Calculated properties

dissociation of adsorbed Ru(CH3C(CH)C(CH2)CH3)(CO)3 into adsorbed Ru(CO)3 and adsorbed CH3C(CH)C(CH2)CH3 on Ru(10-11) was studied in rev-vdW-DF2, where its transition-state Ru–C bond length for the bond being broken equals 2.91 Å, its magnitude of the imaginary frequency at the transition state in the rigid-slab approximation equals 115 cm⁻¹, its net Bader charge on the adsorbate in the activated complex equals -1.49 e and its ΔE_ZPE‡ for the forward reaction equals -0.05 eV.